{"compound": "Ba3SiS4O", "space_group": "R3m", "method": "MACE-MPA-0 (machine-learned potential)", "C44 [GPa]": 6.58, "Poisson's ratio (Voigt–Reuss–Hill average)": 0.376, "polycrystalline longitudinal sound velocity [km s⁻¹]": 3.921, "speed of sound (shear waves, polycrystal) [km s⁻¹]": 1.746, "θ_D from the mean sound velocity [K]": 192.2}
{"compound": "Zn4S2SeTe", "space_group": "P3m1", "method": "Stillinger-Weber (force field)", "C44 [GPa]": 28.62, "Poisson's ratio (Voigt–Reuss–Hill average)": 0.336, "polycrystalline longitudinal sound velocity [km s⁻¹]": 5.508, "speed of sound (shear waves, polycrystal) [km s⁻¹]": 2.736, "θ_D from the mean sound velocity [K]": 321.8}